Computed values

Q: What does PBE give for Ge₅Si (space group P3m1) (+2.25% biaxial strain in the (11-20) plane)?
A: The (11-20) out-of-plane strain is -0.836 %.

Task: estimate the PBEsol result for CdPbSSe (space group R3m) (+1% biaxial strain in the (11-20) plane).
Answer: (11-20) out-of-plane strain -0.992 %

Q: What does PBEsol give for Zr3Al3C5 (space group P63/mmc) (-2.4% biaxial strain in the (11-20) plane)?
A: The (11-20) out-of-plane strain is 1.334 %.

Task: estimate the PBEsol result for wurtzite GaN (space group P6₃mc) (+1.5% biaxial strain in the (11-20) plane) (remark: doubtful).
Answer: (11-20) out-of-plane strain -0.910 %

Q: What does PBEsol give for Mn₃Ir (space group P6₃/mmc) (+0.8% biaxial strain in the (11-20) plane)?
A: The (11-20) out-of-plane strain is -0.586 %.

Task: estimate the PBEsol result for Mg2STe (space group P3m1) (+1% biaxial strain in the (11-20) plane).
Answer: (11-20) out-of-plane strain -1.002 %

Q: What does r2SCAN give for Ru₃Ir (space group P-3m1) (+1% biaxial strain in the (11-20) plane)?
A: The (11-20) out-of-plane strain is -0.588 %.

Q: What does LDA give for Hf₂AuAl₃ (space group R-3m) (+1.2% biaxial strain in the (11-20) plane)?
A: The (11-20) out-of-plane strain is -0.725 %.

Task: estimate the LDA result for Ni₂Al (space group P-3m1) (-1% biaxial strain in the (11-20) plane).
Answer: (11-20) out-of-plane strain 0.740 %

Q: What does PBEsol give for α-Si₃N₄ (-1% biaxial strain in the (11-20) plane)?
A: The (11-20) out-of-plane strain is 0.696 %.

Q: What does PBEsol give for GaAlSb₂ (space group P3m1) (-1% biaxial strain in the (11-20) plane)?
A: The (11-20) out-of-plane strain is 0.671 %.

Task: estimate the PBEsol result for AgPd₂AuIn₂ (space group P3m1) (+0.8% biaxial strain in the (11-20) plane).
Answer: (11-20) out-of-plane strain -0.869 %

Task: estimate the PBEsol result for Ga2Al2SbAs3 (space group R3m) (+3% biaxial strain in the (11-20) plane).
Answer: (11-20) out-of-plane strain -1.593 %

Task: estimate the PBEsol result for GaAlO3 (space group R3m) (+0.8% biaxial strain in the (11-20) plane).
Answer: (11-20) out-of-plane strain -0.672 %

Task: estimate the PBEsol result for CuRh₂N₂Cl₂ (space group R3m) (+1.5% biaxial strain in the (11-20) plane).
Answer: (11-20) out-of-plane strain -1.380 %

Q: What does PBEsol give for Mn₂NiS₂Se (space group P3m1) (+1% biaxial strain in the (11-20) plane) (remark: doubtful)?
A: The (11-20) out-of-plane strain is -0.789 %.

Task: estimate the PBEsol result for Sn (space group P6₃/mmc) (+1.6% biaxial strain in the (11-20) plane).
Answer: (11-20) out-of-plane strain -1.118 %

Task: estimate the PBE result for ScTaS₂ (space group P-3m1) (+3% biaxial strain in the (11-20) plane).
Answer: (11-20) out-of-plane strain -2.405 %

Task: estimate the PBE result for Zr₂NbN₃ (space group P-3m1) (+1.2% biaxial strain in the (11-20) plane).
Answer: (11-20) out-of-plane strain -0.862 %

Q: What does PBEsol give for MgZnTe₂ (space group P3m1) (+3% biaxial strain in the (11-20) plane)?
A: The (11-20) out-of-plane strain is -2.366 %.

Task: estimate the PBE result for HfZrN₂ (space group P-6m2) (-1.5% biaxial strain in the (11-20) plane).
Answer: (11-20) out-of-plane strain 0.852 %

Task: estimate the PBEsol result for In₂PSb (space group P3m1) (-0.5% biaxial strain in the (11-20) plane).
Answer: (11-20) out-of-plane strain 0.416 %